First-principles data

compound; case; method; remark; log10 of the desorption rate constant in s⁻¹ (200 °C); log10 of the desorption rate constant in s⁻¹ (300 °C); log10 of the desorption rate constant in s⁻¹ (400 °C)
N(CH3)3 adsorbed on Al-terminated D023-ZrAl3(110); -; detailed balance with unit sticking on optB88-vdW//rev-vdW-DF2; the same calculation in rev-vdW-DF2 missed its lab check on binding energies; 4.9; 6.9; 8.2
Ni(dmap)2 adsorbed on Al-terminated Ni2Al3(10-11); dmap: 1-dimethylamino-2-propoxide; detailed balance with unit sticking on optB88-vdW//rev-vdW-DF2; the same calculation in rev-vdW-DF2 missed its lab check on binding energies; -40.0; -29.8; -22.6